La4YMg5 in P4/mmm by r²SCAN -> (ρλ)_max (worst transport axis) 35.2 ×10⁻¹⁶ Ω m², current spin polarization 1 %